Q: What does r²SCAN give for tetragonal MoSi2 in #139 (C11b structure, in shear on (013) along [100], other stresses relaxed)?
A: The volume strain ε_V under 20% applied shear strain is 3.5 %, the volume strain ε_V under 21% applied shear strain is 3.9 %, the volume strain ε_V under 21.9% applied shear strain is 4.3 %, the volume strain ε_V under 22.8% applied shear strain is 4.8 % and the volume strain ε_V under 24.5% applied shear strain is 6.5 %.

Q: What does r²SCAN give for cubic Si in #227 (in tension along [100], other stresses relaxed)?
A: The volume change at 1% tensile strain is 0.5 %, the volume change at 2.5% tensile strain is 1.2 %, the volume change at 5% tensile strain is 2.5 %, the volume change at 7.5% tensile strain is 3.9 %, the volume change at 10% tensile strain is 5.4 % and the volume change at 12.5% tensile strain is 7.0 %.

Task: estimate the r²SCAN result for cubic InP in #216 (in shear on (111) along [-1-12], other stresses relaxed).
Answer: volume strain ε_V under 1.4% applied shear strain 0.0 %, volume strain ε_V under 3.5% applied shear strain -0.1 %, volume strain ε_V under 7% applied shear strain -0.1 %, volume strain ε_V under 10.5% applied shear strain -0.3 %, volume strain ε_V under 14% applied shear strain -0.5 % and volume strain ε_V under 17.5% applied shear strain -0.7 %

Task: estimate the r²SCAN result for cubic W in #229 (in biaxial tension in (100), equal strains in the plane, free along its normal).
Answer: volumetric strain under a biaxial strain of 0.8% 1.0 %, volumetric strain under a biaxial strain of 2% 2.6 %, volumetric strain under a biaxial strain of 4% 5.3 %, volumetric strain under a biaxial strain of 6% 7.9 %, volumetric strain under a biaxial strain of 8% 10.2 % and volumetric strain under a biaxial strain of 9% 11.1 %

Task: estimate the r²SCAN result for cubic C in #227 (in tension along [210], other stresses relaxed).
Answer: volume change at 1% tensile strain 0.9 %, volume change at 2.5% tensile strain 2.2 %, volume change at 5% tensile strain 4.4 %, volume change at 7.5% tensile strain 6.6 %, volume change at 10% tensile strain 8.9 % and volume change at 12.5% tensile strain 11.2 %

Task: estimate the r²SCAN result for Mo in Im-3m (under a constant hydrostatic pressure of 8 GPa, in shear on (112) along [-1-11], other stresses relaxed, stress and strain counted from the hydrostatic state).
Answer: volume strain ε_V under 1.4% applied shear strain 0.0 %, volume strain ε_V under 3.5% applied shear strain 0.1 %, volume strain ε_V under 7% applied shear strain 0.2 %, volume strain ε_V under 10.5% applied shear strain 0.4 %, volume strain ε_V under 14% applied shear strain 0.7 % and volume strain ε_V under 17.5% applied shear strain 1.0 %

Task: estimate the r²SCAN result for hexagonal Ru in #194 (in shear on (10-10) along [-12-10], other stresses relaxed).
Answer: volume strain ε_V under 1.4% applied shear strain 0.0 %, volume strain ε_V under 3.5% applied shear strain 0.1 %, volume strain ε_V under 7% applied shear strain 0.3 % and volume strain ε_V under 10.5% applied shear strain 0.7 %

Task: estimate the r²SCAN result for an ordered alloy formed by replacing 1 out of every 8 Ga atoms with Be in GaAs in #216 (neutral Ga7BeAs8 cell of symmetry F-43m, in shear on (111) along [11-2], other stresses relaxed).
Answer: volume strain ε_V under 42% applied shear strain -4.0 % and volume strain ε_V under 45.5% applied shear strain -4.9 %

Q: What does r²SCAN give for cubic CoSi2 in #225 (fluorite-type structure, under a constant hydrostatic pressure of 4 GPa, in shear on (001) along [110], other stresses relaxed, stress and strain counted from the hydrostatic state) (remark: past the first instability in r2SCAN)?
A: The volume strain ε_V under 14% applied shear strain is 0.4 %.

Q: What does r²SCAN give for an ordered alloy formed by replacing 1 out of every 16 Ge atoms with Mg in Ge in #227 (neutral Ge15Mg cell of symmetry F-43m, in shear on (111) along [11-2], other stresses relaxed)?
A: The volume strain ε_V under 1.4% applied shear strain is 0.1 %, the volume strain ε_V under 3.5% applied shear strain is 0.1 %, the volume strain ε_V under 7% applied shear strain is 0.0 %, the volume strain ε_V under 10.5% applied shear strain is -0.1 %, the volume strain ε_V under 14% applied shear strain is -0.2 % and the volume strain ε_V under 17.5% applied shear strain is -0.5 %.

Task: estimate the r²SCAN result for ZrO2 in P42/nmc (tetragonal structure, in shear on (010) along [100], other stresses relaxed) (remark: past the first instability in r2SCAN).
Answer: volume strain ε_V under 22.8% applied shear strain 8.3 % and volume strain ε_V under 24.5% applied shear strain 11.8 %

Q: What does r²SCAN give for cubic Cu in #225 (in shear on (001) along [110], other stresses relaxed)?
A: The volume strain ε_V under 1.4% applied shear strain is 0.0 %, the volume strain ε_V under 3.5% applied shear strain is 0.1 %, the volume strain ε_V under 7% applied shear strain is 0.4 %, the volume strain ε_V under 10.5% applied shear strain is 0.9 % and the volume strain ε_V under 14% applied shear strain is 1.5 %.

Task: estimate the r²SCAN result for cubic BN in #216 (in shear on (111) along [1-10], other stresses relaxed).
Answer: volume strain ε_V under 21% applied shear strain 0.7 %, volume strain ε_V under 24.5% applied shear strain 1.0 %, volume strain ε_V under 28% applied shear strain 1.3 %, volume strain ε_V under 28.9% applied shear strain 1.5 % and volume strain ε_V under 29.3% applied shear strain 1.7 %

Q: What does r²SCAN give for an ordered alloy formed by replacing 1 out of every 4 Al atoms with Sc in AlN in #186 (wurtzite structure, neutral Al3ScN4 cell of symmetry P3m1, Sc fills whole (0001) planes, in tension along [0001], other stresses relaxed)?
A: The volume change at 1% tensile strain is 0.5 %, the volume change at 2.5% tensile strain is 1.3 %, the volume change at 5% tensile strain is 2.8 %, the volume change at 7.5% tensile strain is 4.5 %, the volume change at 10% tensile strain is 6.3 % and the volume change at 12.5% tensile strain is 8.3 %.

Task: estimate the r²SCAN result for tetragonal WSi2 in #139 (C11b structure, in hydrostatic tension).
Answer: change in volume at 0.8% average linear strain 2.4 %, change in volume at 2% average linear strain 6.1 %, change in volume at 4% average linear strain 12.5 %, change in volume at 6% average linear strain 19.1 % and change in volume at 8% average linear strain 26.0 %

Task: estimate the r²SCAN result for cubic RuAl in #221 (under a constant hydrostatic tension of 2 GPa, in tension along [100], other stresses relaxed, stress and strain counted from the hydrostatic state).
Answer: volume change at 1% tensile strain 0.4 %, volume change at 2.5% tensile strain 0.9 %, volume change at 5% tensile strain 1.9 %, volume change at 7.5% tensile strain 3.0 %, volume change at 10% tensile strain 4.0 % and volume change at 12.5% tensile strain 5.1 %